Calculated properties

According to r2SCAN with HSE06 band edges, a Rh-on-Zr substitution in ordered Hf₀.₅Zr₀.₅O₂ in #65 (Δμi = 0 for all elements, relative to the elemental phases) (remark: not checked against measurements) has a ΔHf (EF = E_VBM + Eg/2) of 8.63 eV and a lowest-formation-energy charge state at midgap of -1 e.
According to ωB97M-V//ωB97X-D3(BJ), the gas-phase protolysis of the Ta–Cp bond in TaCp(CO)4 by HI, giving TaI(CO)₄ + CpH (remark: this method missed its lab check on activation energies; DFT didn't confirm the whole path; part of the path wasn't followed, so the barrier may be higher) has a 298 K enthalpy of the transition structure on the singlet PES relative to infinitely separated reactants of 130.0 kJ mol⁻¹.
At the RPBE on r2SCAN geometries level, a Ge-on-C substitution in Ti₂CN in #141 (ordered alloy) (remark: not checked against measurements) shows a solution energy of Ge relative to bulk Ge and diamond of 4.62 eV.
According to HSE06 on r2SCAN geometries, GaN (P63mc) with F on 2.78% of the N sites (1.2×10²¹ cm⁻³) (periodic array of neutral dopants, at the undoped r2SCAN lattice, site symmetry m, no spin-orbit coupling) (remark: not checked against measurements) has a calculated undoped host band gap of 3.199 eV.
At the BEEF-vdW on rev-vdW-DF2 geometries level, an ordered monolayer of the thiol C6H6S (R-SH → RS* + ½ H2, R = phenyl) on bare θ-TaN(0001), ending in Ta (remark: this kind of calculation missed its lab check; at one density or more, a ring has leant over, and binds through its carbons) shows a most favourable monolayer density in terms of energy per molecule (of 3.36, 3.84 and 4.48) of 3.36 molecules/nm².
At the harmonic transition-state theory on r2SCAN+rVV10//rev-vdW-DF2 level, the reaction H₂* → 2 H* on Si-terminated Mo₃Si(110) precovered with 8.9 Cl per nm² (surface cell area 1.35 nm²) (remark: the same calculation in rev-vdW-DF2 missed its lab check on clean surfaces' barriers; the saddle has no imaginary mode on a rigid slab; the saddle is mainly another motion than the bond's breaking) shows a log10(kf/s⁻¹) at 200 °C of 4.7, a log10(kf/s⁻¹) at 300 °C of 5.5, a log10(kf/s⁻¹) at 400 °C of 6.0, a log10 kb (s⁻¹ per site, unit coverages) at 300 °C of 2.5 and a log10(sr) at 300 °C, with sr the reactive sticking coefficient without blocking by the layer of -6.0.
At the rev-vdW-DF2 level, an ordered monolayer of the carboxylic acid C8H8O2 (R-COOH → RCOO* + ½ H2, R = benzyl) on pristine (111) facet of Ag (2-molecule cell, 4.63 molecules/nm²) (remark: this kind of calculation missed its lab check) shows a monolayer thickness (top atom of the uncoated surface to top atom of the molecules, excluding H) of 7.6 Å.
According to LC-ωPBE-D3(BJ)/SMD//B3LYP-D4 with no outer waters, the complexation equilibrium [Co(H₂O)₆]²⁺ + C₇H₅O₂⁻ ⇌ [Co(C₇H₅O₂)(H₂O)₅]⁺ + H₂O in water (ligand, in any protonation state: benzoate) (remark: the same calculation in ωB97M-V/SMD missed its lab check; the method's mean absolute error on like measurements is 10.4 log units) has a log10 of the stability constant at 25 °C of 6.2.
According to rev-vdW-DF2, SiHCl₃(ads) → SiHCl₂(ads) + Cl(ads) on TaSi₂(101̄2) (Si termination, Ta precoverage 17.7 nm⁻²) (surface cell area 1.53 nm²) (remark: this method missed its lab check on clean surfaces' barriers; an adsorbed state may be short-lived; it may split as it lands; the layer has a lower arrangement that the search missed; the saddle is mainly another motion than the bond's breaking; further bonds break past the saddle) has a forward activation barrier from the adsorbed reactant of 0.03 eV.
According to harmonic transition-state theory on r2SCAN+rVV10//rev-vdW-DF2, the reaction SiCH3* → CH3* + Si* on Si-terminated IrSi(011) (axes b < a < c) precovered with 12.7 Si per nm² (surface cell area 1.57 nm²) (remark: the same calculation in rev-vdW-DF2 missed its lab check on clean surfaces' barriers; the surface itself rearranges) has a log10(kf/s⁻¹) at 200 °C of -6.9, a log10(kf/s⁻¹) at 300 °C of -3.4, a log10(kf/s⁻¹) at 400 °C of -0.9 and a log10 kb (s⁻¹ per site, unit coverages) at 300 °C of -5.3.
At the TASK level, a SH-treated Ga dangling bond (N3 back-bonded) near the Si₃N₄/GaN interface on the polar faces (d = 0.6 Å into GaN, interface 1: Ga-polar GaN(0001)/Si₃N₄) (remark: one site in one model; shallow levels aren't counted; a lower structure may be missing; the passivant also bonds to other atoms; a nearby site is lower; a lower state of another sort isn't counted; the defect moves or rebonds away from this site; the carrier is trapped on other atoms nearby; its depth differs with its charge) shows a stable defect charge at EF − EV = 0, with EV that of GaN of 1 e and a lowest-energy charge state with the Fermi level at the GaN CBM of 0.00 e.
According to r²SCAN, an H atom (neighbours Zn at 1.61 Å (which has 3 O), In at 1.87 Å (4 O); nearest O at 2.42 and 2.54 Å) at interstitial H (charge -1; as H on metal; nearest metals Zn at 1.6 Å, In at 1.9 Å, Zn at 2.7 Å, Zn at 3.0 Å and Zn at 3.1 Å) in amorphous In-Zn oxide (In:Zn = 1:3) (remark: such values missed their lab check, which had only other elements; a learned potential made the glass; usually not the lowest form at this charge) has a C_Q(²H) of 0.059 MHz and an asymmetry ηQ of the quadrupole coupling tensor of 0.60.
According to r2SCAN+rVV10, one H atom on a free-standing h-BN sheet, one layer thick, with a 21.8° tilt boundary of pentagonal and heptagonal rings containing B–B bonds (where it lands from below, the relaxed defect's two sides differing and one being called the upper) has a guest z-position relative to the sheet's mid-plane, positive upward of -1.01 Å, a H Bader charge of -0.69 e, a magnetic moment in the PAW sphere of H of 0.08 Bohr magnetons, a minimum H(guest)–B(sheet) distance of 1.34 Å, a largest sheet-atom displacement of 0.22 Å and a M_tot (spin) of 1 Bohr magnetons.
At the PBEsol on r2SCAN geometries level, copper interstitial in amorphous TaC (largest interstitial voids as initial sites, relaxed, arithmetic mean over sites) (remark: the same calculation in r2SCAN missed its lab check; a learned potential made the glass; other atoms move most in some hops; an estimate, as the glass settled further at some sites; the glass settled further at some sites; single hops understate the barrier to diffusion) shows an E_sol(TS) of the lowest-barrier hop, ref. bulk Cu of 0.94 eV.
According to RPBE, Hf migration in bulk Ru (remark: the same calculation in r2SCAN missed its lab check) has an E(substitutional Hf) − E(most stable Hf state there) of 0.00 eV and an excess energy of the Hf_Ru–V_Ru defect complex over the most favorable Hf state there of 2.35 eV.
At the PBE0-D3(BJ)//ωB97X-D3(BJ) level, the gas-phase silylation Ir(acac)(cod) + SiHCl3 → Ir(SiCl3)(cod) + Hacac (Hacac: acetylacetone (enol), acac: acetylacetonate, cod: 1,5-cyclooctadiene) (remark: not checked against measurements) shows a relative enthalpy ΔH of the singlet TS in step 2 of 2 at 298 K (separated reactants as zero) of 20.0 kJ mol⁻¹.